With r2SCAN-D4//ωB97X-D3(BJ), we obtain for the gas-phase reaction Hf(N(CH3)2)4 + cyclo[CH2SiH2CH2SiH2] → Hf(CH2SiH2CH2SiH2N(CH3)2)(N(CH3)2)3 (second reactant: a molecular model of a carbosilane ring of two Si; surface modeled: a low-k organosilicate) (remark: not checked against measurements; the new group bends back onto the metal, which a surface may not allow) a reaction enthalpy at 298 K of -75.1 kJ/mol.
With PBEsol ΔSCF on r2SCAN+rVV10 geometries, we obtain for a surface O atom (bonded to 2 Si, and to Al of the adsorbate; 2.8 Å below the adsorbate-free surface's top heavy atom) beside the adsorbed product of the step O-H* + (O)2AlCl* → (O)3Al* + HCl (earlier: AlCl3 monomer binds at O-H and loses Cl as HCl, then the grafted group loses Cl as HCl to another O-H) on amorphous SiO2 with 4.1 OH per nm² (coverage 0.69 per nm²) (remark: its lab check passed, but had no case like this; one small patch, and a learned potential made the glass; the surface is metastable, as it has a lower form; the product may have lower forms) a core-level O 1s binding energy (from the vacuum level of the adsorbate-free surface, calibrated to one measured line) of 538.77 eV and a core-level O 1s binding-energy shift (relative to the substrate's own line) of 0.60 eV.
With r2SCAN ΔSCF on r2SCAN+rVV10 geometries, we obtain for a Hf atom (bonded to 4 F, and to 2 N of the surface) of intact adsorbed HfF4 on amorphous Si3N4 with 4.3 NH2 and 4.3 NH per nm² (coverage 0.86 per nm²) (remark: its lab check passed, but had no case like this; one small patch, and a learned potential made the glass; the surface is metastable, as it has a lower form; its calibration, in a metal, may not carry over; less sure for a transition metal in a compound) a core-level Hf 4f7/2 binding energy (from the vacuum level of the adsorbate-free surface, calibrated to one measured line) of 21.21 eV.
With DFT-r2SCAN, we obtain for an O atom (bonded to 2 In and 2 Zn; 3.63 Å from the defect) at interstitial H (charge +1; as a hydroxyl; nearest metals Ga at 2.4 Å, Zn at 2.6 Å, In at 2.6 Å, Ga at 2.7 Å and Zn at 2.9 Å) in amorphous In-Ga-Zn oxide (In:Ga:Zn = 1:3:2) (remark: such values missed their lab check; a learned potential made the glass) a quadrupole coupling C_Q of ¹⁷O of -2.31 MHz and a field-gradient asymmetry η of 0.47.
Calculations on the second intermediate in the aqueous cleavage of the Si-O bond of Si(OH)3-OSiH3 (a cluster model of SiO2) by HF (1 further explicit water, etchant at 1 mol/L, associative path; at this point: adduct) with B3LYP-D4/C-PCM yield a Si-O distance (bond to the leaving group) of 1.908 Å, a Si-F distance (new bond) of 1.699 Å and an angle between the new bond and the bond to the leaving group of 178 degrees.
With r2SCAN+rVV10, we obtain for a t-HfO$_2$ (101) slab in vacuum (P42/nmc, 5 cation layers) (indexed on a 3.6 × 3.6 × 5.2 Å cell, with 3 NH3 taken up on each face per 45 Å² cell) (remark: not checked against measurements; it may have no barrier to the lower form; only metastable) an effective coordination number in cation layer 1 (counted from the surface, mean of both faces) of 6.5, an effective coordination number in cation layer 2 (counted from the surface, mean of both faces) of 6.6 and an effective coordination number in cation layer 3 (counted from the surface, mean of both faces) of 6.5.
Calculations on an In atom (bonded to 5 O; 3.88 Å from the defect) at interstitial H (charge -1; as H on metal; nearest metals In at 1.7 Å, In at 2.2 Å, Zn at 2.3 Å, Zn at 3.4 Å and In at 3.5 Å) in amorphous multicomponent oxide with In, Ga and Zn cations in a mole ratio of 10:1:1 with DFT-r2SCAN (remark: such values missed their lab check, which had only other elements; a learned potential made the glass; usually not the lowest form at this charge; includes a lasting rearrangement of the glass; the sign means little, as η is near 1) yield a quadrupole coupling C_Q of ¹¹⁵In of -77 MHz and a field-gradient asymmetry η of 0.90.
Calculations on CH$_2$* dissociation to CH* + H* on the IrAl(110) surface exposing both Al and Ir with optB88-vdW//rev-vdW-DF2 (remark: the same calculation in rev-vdW-DF2 missed its lab check) yield an activation barrier from the adsorbed reactant of 0.59 eV.